Simulation summary

C28Cl14O6 (P21/c) | SevenNet-0+D3(BJ) (machine-learned potential) | formation energy: -0.3 eV/atom
tetragonal AlCrRh4Ga2 (P4/mmm) | HISS | density of states within about 0.4 eV of the Fermi level: 0.310 states/eV per atom | spin polarisation near the Fermi level: 2.85 % | largest spin moment on one atom: 3.569 μB
hexagonal CrMoC2 (P-6m2) | HSE06 | lowest optical phonon at the zone centre (negative if imaginary): 280.5 cm⁻¹
orthorhombic MgAg2GeSe4 (Ama2) | PET-MAD-S 1.6 (machine-learned potential) | formation energy: -0.5 eV/atom
monoclinic cobalt phosphoselenide (P2_1/c), +2.4% (100) biaxial strain, out-of-plane dimension fixed | HSE06 (remark: doubtful: the step to a band edge, which was taken from another method's bands, may not hold here) | calculated band gap: 0.8 eV
monoclinic CaAg2GeS3Se (P2_1), lattice fixed to that of SrAg2GeS3Se | PBEsol (remark: doubtful: the gap is so narrow that the bands may be inverted) | hole mass (harmonic mean over directions): 0.405 m_e
monoclinic Ti3Sn2N5 (C2/m), -3% (010) biaxial strain, out-of-plane dimension fixed | r2SCAN | density of states within about 0.2 eV of the Fermi level: 0.407 states/eV per atom | energy relative to the unstrained cell: 21.21 meV/atom | mean in-plane stress, positive in tension: -9.919 GPa
orthorhombic Mo11Cr (Cmmm) | PET-OMat-S (machine-learned potential) | shear modulus (Hill average): 108.5 GPa | Young's modulus (Hill average): 283.5 GPa | Poisson's ratio (Hill average): 0.306 | longitudinal speed of sound in a polycrystal: 6.260 km/s | transverse speed of sound in a polycrystal: 3.309 km/s | elastic Debye temperature: 442.0 K
cubic Ba4As2S (Fd-3m), lattice fixed to that of Ba4P2S | HSE06 | calculated band gap: 1.5 eV
tetragonal Ru2RhCo4Ni (P4/mmm) | PBEsol | density of states within about 0.2 eV of the Fermi level: 1.522 states/eV per atom | spin polarisation near the Fermi level: -12.24 % | largest spin moment on one atom: 0.716 μB | orbital moment of the most magnetic element: 0.033 μB | shear modulus (Hill average): 146.7 GPa | Young's modulus (Hill average): 369.5 GPa
tetragonal NpFe2Si2 (I4/mmm), +1.5% isotropic strain within the (001) plane | MACE-MPA-0 (machine-learned potential) | volume: 15 Å³/atom
trigonal Rb3BiAs6Se12 (P-3) | PET-OMat-S (machine-learned potential) | lowest optical phonon at the zone centre (negative if imaginary): 30.24 cm⁻¹
rhombohedral MgNiSn2O6 (R3), antiferromagnetic order between adjacent (10-11) planes | r²SCAN50 | largest spin moment on one atom: 1.843 μB | energy relative to the ferromagnetic start: 0.74 meV per Ni atom
orthorhombic TiTaO4 (Pnc2) | SevenNet-0 (machine-learned potential) | energy relative to the P21/c order: 5.213 meV/atom
tetragonal LaCoGe (P4/nmm) | r2SCAN (remark: doubtful: it relaxed to a cell whose proportions differ from the given one's by over 8%) | magnetic moment: 0.5 μB/atom
hexagonal La2O3 (P-3m1), -1% uniaxial strain along [11-20] | PBEsol | lattice constant a: 3.913 Å | lattice constant c: 6.053 Å | density: 6.797 g/cm³ | mean distance to the nearest neighbour: 2.411 Å | shortest distance from La to its first shell of neighbours: 2.344 Å | longest distance from La to its first shell of neighbours: 2.735 Å [lab value: unstrained La2O3 (hexagonal, P-3m1): a = 3.938, c = 6.142 Å, density = 6.51 g/cm³ (X-ray)]
tetragonal WFe2Ni (P4/mmm) | PET-OMat-S (machine-learned potential) | bulk modulus: 195 GPa
tetragonal WBi2 (I4/mcm) | SevenNet-l3i5 (machine-learned potential) (remark: doubtful: it relaxed to a cell whose proportions differ from the given one's by over 8%) | formation energy: 0.6 eV/atom
triclinic PdGaF6 (P-1) | PET-MAD-S 1.6 (machine-learned potential) | shear modulus (Hill average): 32.71 GPa | Young's modulus (Hill average): 78.04 GPa | Poisson's ratio (Hill average): 0.193 | longitudinal speed of sound in a polycrystal: 4.158 km/s | transverse speed of sound in a polycrystal: 2.565 km/s | elastic Debye temperature: 366.8 K
Sn2SeTe (Cm), on the lattice of Pb2SeTe | r²SCAN+rVV10 | calculated band gap: 0.7 eV
monoclinic Ca2Pt2GaSn3 (Cm) | optB88-vdW (remark: doubtful: it includes the strain energy of another functional's geometry) | formation energy: -0.8 eV/atom
monoclinic POF (P2_1) | SG4 (remark: doubtful: the k-points may have missed a band edge, or a crossing of bands) | calculated band gap: 4.0 eV
cubic TaFe3 (Pm-3m) | PBEsol | bulk modulus: 246 GPa
tetragonal CoNi2Ga (P4/mmm) | PBEsol | bulk modulus: 205 GPa
tetragonal V5RuGe2 (P-4m2), -2.4% [100] uniaxial strain | HSE06 | volume: 13 Å³/atom
tetragonal Mo2WGe2 (P4/mbm) | PBEsol | bulk modulus: 232 GPa
trigonal Sn5Si10C (P3m1) | MACE-MPA-0 (machine-learned potential) | volume: 23 Å³/atom
tetragonal Ba2RuPbS6 (P4/mmm), under an applied pressure of 4 GPa | r2SCAN | lattice constant a: 4.915 Å | lattice constant c: 9.862 Å | density: 5.404 g/cm³ | mean distance to the nearest neighbour: 2.594 Å | shortest distance from Ru to its first shell of neighbours: 2.280 Å | longest distance from Ru to its first shell of neighbours: 2.457 Å
monoclinic ordered Tl2CTe2.5Se0.5 (C2) | PBEsol (remark: doubtful: the gap is so narrow that the bands may be inverted) | electron effective mass: 0.41 m_e
WSnSeS3, free-standing 2D crystal | LDA | calculated band gap: 0.0 eV
trigonal Pb3SrTa2Se9 (P-3m1) | r2SCAN | electron effective mass: 0.30 m_e
IrTl2AsO8 (Cmmm) | LAK | density of states within about 0.4 eV of the Fermi level: 0.071 states/eV per atom | spin polarisation near the Fermi level: 22.10 % | largest spin moment on one atom: 1.183 μB